DFT results

[r2SCAN+rVV10] Ba2K3NpSe6 (C2/m): atomic volume = 33.2 Å³/atom
[r2SCAN] Pd6Sb3Y2 (P-62m): atomic volume = 20.6 Å³/atom